Computed values

Task: estimate the r2SCAN+rVV10 result for Zn4Se3Cl2 in P21, No. 4.
Answer: shear modulus 18 GPa and modulus of elasticity in tension 47 GPa

Task: estimate the r2SCAN result for SrSi2O2 in P-3m1, No. 164.
Answer: shear modulus 53 GPa and modulus of elasticity in tension 132 GPa

Q: What does r2SCAN give for ScTi7N8 in Fm-3m, No. 225?
A: The shear modulus is 197 GPa and the modulus of elasticity in tension is 481 GPa.

Q: What does r2SCAN give for trirutile Al2TeO6?
A: The shear modulus is 147 GPa and the modulus of elasticity in tension is 362 GPa.

Q: What does r2SCAN+rVV10 give for Rb4Y2CdHfO8 in Cmce, No. 64?
A: The shear modulus is 50 GPa and the modulus of elasticity in tension is 127 GPa.

Task: estimate the r2SCAN+U result for MoTeO6 in Pc, No. 7.
Answer: shear modulus 86 GPa and modulus of elasticity in tension 190 GPa

Task: estimate the r2SCAN result for K2C3O3N3H in Cmcm.
Answer: shear modulus 15 GPa and modulus of elasticity in tension 39 GPa

Q: What does r2SCAN+rVV10 give for InGa3Se5 in I212121, No. 24?
A: The shear modulus is 22 GPa and the modulus of elasticity in tension is 54 GPa.

Task: estimate the r2SCAN result for rock-salt CdS in Fm-3m.
Answer: shear modulus 39 GPa and modulus of elasticity in tension 100 GPa
Experimentally, CdS (P63mc) has a shear modulus of 15 GPa. Experimentally, CdS (hexagonal, P63mc) has a Young's modulus of 42 GPa (293 K, polycrystal average from single-crystal data).

Q: What does r2SCAN give for Sc5Hf6N12 in P-3m1, No. 164?
A: The shear modulus is 127 GPa and the modulus of elasticity in tension is 316 GPa.

Task: estimate the r2SCAN result for CuReO4 (copper(I) perrhenate) in Fd-3m, No. 227.
Answer: shear modulus 15 GPa

Task: estimate the r2SCAN+rVV10 result for La2O2Te (lanthanum oxytelluride) in I4/mmm, No. 139.
Answer: shear modulus 38 GPa and modulus of elasticity in tension 99 GPa